Simulation summary

crystal	case	method	remark	result
amorphous In-Ga-Zn oxide (In:Ga:Zn = 5:1:6)	O atom (bonded to 2 In and 1 Zn; to 2 In and 2 Zn without the defect; 1.51 Å from the defect) at interstitial H (charge -1; as a hydroxyl; nearest metals Zn at 2.2 Å, Zn at 2.4 Å, In at 2.5 Å, Zn at 2.7 Å and In at 2.7 Å)	LAK on r2SCAN geometries	such values missed their lab check; a learned potential made the glass; it may ionize in a larger cell; metals trap two of the electrons, and in HSE06 such forms are almost never as stable as charge +1	oxygen-17 quadrupolar coupling C_Q 2.53 MHz
amorphous-phase InGaZnO4	O atom (bonded to 1 In, 1 Ga and 1 Zn; 3.18 Å from the defect) at an O vacancy holding one H (charge -1; as H on metal; the missing O was bonded to 1 In, 2 Ga and 1 Zn; nearest metals Zn at 1.9 Å, Ga at 1.9 Å, In at 2.5 Å, Ga at 2.9 Å and Ga at 3.1 Å)	HSE06 on r2SCAN geometries	such values missed their lab check; a learned potential made the glass; it may ionize in a larger cell; metals trap two of the electrons, and in HSE06 such forms are almost never as stable as charge +1; includes a lasting rearrangement of the glass	oxygen-17 quadrupolar coupling C_Q 5.56 MHz
gallium zinc oxide (amorphous, 1 Ga per 1 Zn)	O atom (bonded to 3 Ga; 3.12 Å from the defect) at an O vacancy with one H 2.2 Å away (charge -1; as H on metal; the missing O was bonded to 2 Ga and 2 Zn; the metals nearest to the vacant site are Ga at 1.4 Å, Ga at 1.6 Å, Zn at 2.1 Å, Zn at 2.6 Å and Zn at 2.7 Å)	HSE06 on r2SCAN geometries	such values missed their lab check; a learned potential made the glass; metals trap two of the electrons	oxygen-17 quadrupolar coupling C_Q 5.64 MHz
indium gallium oxide (amorphous, 2 In per 1 Ga)	O atom (bonded to 3 In and 1 Ga at 1.87 to 2.26 Å), defect-free quenched configuration #6	HSE06 on r2SCAN geometries	such values missed their lab check; a learned potential made the glass	oxygen-17 quadrupolar coupling C_Q 1.77 MHz
indium gallium oxide (amorphous, 1 In per 1 Ga)	O atom (neighbours Ga at 1.84 Å (which has 4 O), In at 2.11 Å (3 O), In at 2.13 Å (5 O); 1.97 Å from the defect) at an O vacancy with one H 3.4 Å away (charge -1; as H on metal; the missing O was bonded to 3 In and 1 Ga; the metals nearest to the vacant site are In at 1.5 Å, In at 2.0 Å, Ga at 2.2 Å, In at 3.3 Å and Ga at 3.6 Å)	LAK on r2SCAN geometries	such values missed their lab check; a learned potential made the glass; metals trap two of the electrons, and in HSE06 such forms are almost never as stable as charge +1	oxygen-17 quadrupolar coupling C_Q 4.54 MHz; quadrupole asymmetry parameter η 0.17
gallium zinc oxide (amorphous, 2 Ga per 1 Zn)	O atom (bonded to 2 Ga and 1 Zn; 3.64 Å from the defect) (the higher in coupling of 2 such) at interstitial H (charge -1; as H on metal; nearest metals Zn at 1.6 Å, Ga at 1.9 Å, Ga at 2.9 Å, Ga at 2.9 Å and Ga at 3.0 Å)	LAK on r2SCAN geometries	such values missed their lab check; a learned potential made the glass; usually not the lowest form at this charge	oxygen-17 quadrupolar coupling C_Q 4.49 MHz
In-Ga-Zn oxide (amorphous, 1:1:4 metal atomic ratio)	O atom (bonded to 4 Zn; 2.90 Å from the defect) at interstitial H (charge -1; as H on metal; nearest metals Zn at 1.6 Å, Zn at 1.7 Å, In at 2.9 Å, In at 2.9 Å and Zn at 3.0 Å)	LAK on r2SCAN geometries	such values missed their lab check; a learned potential made the glass; usually not the lowest form at this charge	oxygen-17 quadrupolar coupling C_Q 1.78 MHz
amorphous-phase Ga2O3	O atom (bonded to 3 Ga at 1.82 to 2.00 Å) (the higher in coupling of 2 such), defect-free quenched configuration #7	r2SCAN meta-GGA	such values missed their lab check; a learned potential made the glass	oxygen-17 quadrupolar coupling C_Q 6.61 MHz; quadrupole asymmetry parameter η 0.21
amorphous In-Ga-Zn oxide (In:Ga:Zn = 1:3:2)	O atom (neighbours Ga at 1.84 Å (which has 3 O), Zn at 1.94 Å (4 O), Ga at 2.17 Å (5 O), In at 2.28 Å (5 O); 2.93 Å from the defect) at interstitial H (charge -1; as H on metal; nearest metals Ga at 1.6 Å, Zn at 1.8 Å, Ga at 3.1 Å, In at 3.2 Å and Ga at 3.3 Å)	HSE06 on r2SCAN geometries	such values missed their lab check; a learned potential made the glass; usually not the lowest form at this charge	oxygen-17 quadrupolar coupling C_Q -2.07 MHz; quadrupole asymmetry parameter η 0.89
indium zinc oxide (amorphous, 1 In per 5 Zn)	O atom (bonded to 1 In and 3 Zn; 3.89 Å from the defect) at interstitial H (charge +1; as a hydroxyl; nearest metals Zn at 2.2 Å, Zn at 2.3 Å, Zn at 2.4 Å, Zn at 2.5 Å and Zn at 2.6 Å)	LAK on r2SCAN geometries	such values missed their lab check; a learned potential made the glass	oxygen-17 quadrupolar coupling C_Q 2.27 MHz
indium gallium oxide (amorphous, 1 In per 2 Ga)	O atom (bonded to 1 In and 2 Ga at 1.87 to 2.12 Å), defect-free quenched configuration #3	HSE06 on r2SCAN geometries	such values missed their lab check; a learned potential made the glass	oxygen-17 quadrupolar coupling C_Q 6.27 MHz
In-Ga-Zn oxide (amorphous, 5:1:3 metal atomic ratio)	O atom (bonded to 2 In and 2 Zn; 4.00 Å from the defect) at interstitial H (charge +1; as a hydroxyl; nearest metals In at 2.6 Å, In at 2.6 Å, In at 2.7 Å, In at 2.7 Å and In at 2.8 Å)	LAK on r2SCAN geometries	such values missed their lab check; a learned potential made the glass	oxygen-17 quadrupolar coupling C_Q 2.03 MHz
gallium zinc oxide (amorphous, 1 Ga per 5 Zn)	O atom (bonded to 1 Ga and 3 Zn; 3.66 Å from the defect) at interstitial H (charge +1; as a hydroxyl; nearest metals Zn at 2.3 Å, Zn at 2.4 Å, Zn at 2.4 Å, Ga at 2.6 Å and Zn at 3.1 Å)	r2SCAN meta-GGA	such values missed their lab check; a learned potential made the glass; includes a lasting rearrangement of the glass	oxygen-17 quadrupolar coupling C_Q 2.11 MHz; quadrupole asymmetry parameter η 0.83
indium zinc oxide (amorphous, 2 In per 1 Zn)	O atom (bonded to 3 In; to 4 In without the defect; 2.35 Å from the defect) at an O vacancy (charge +2; the missing O was bonded to 3 In; nearest metals In at 2.0 Å, In at 2.5 Å, In at 3.4 Å, In at 3.5 Å and In at 3.7 Å)	LAK on r2SCAN geometries	such values missed their lab check; a learned potential made the glass	oxygen-17 quadrupolar coupling C_Q 4.66 MHz
gallium zinc oxide (amorphous, 5 Ga per 1 Zn)	O atom (bonded to 2 Ga and 1 Zn; 2.97 Å from the defect) at an O vacancy (charge 0; the missing O was bonded to 3 Ga; nearest metals Ga at 1.6 Å, Ga at 1.7 Å, Ga at 2.3 Å, Ga at 3.2 Å and Ga at 3.3 Å)	r2SCAN meta-GGA	such values missed their lab check; a learned potential made the glass; includes a lasting rearrangement of the glass	oxygen-17 quadrupolar coupling C_Q 5.02 MHz; quadrupole asymmetry parameter η 0.53
amorphous In2O3	O atom (bonded to 4 In at 2.12 to 2.36 Å), defect-free, quenched sample 6	HSE06 on r2SCAN geometries	such values missed their lab check; a learned potential made the glass	oxygen-17 quadrupolar coupling C_Q 1.80 MHz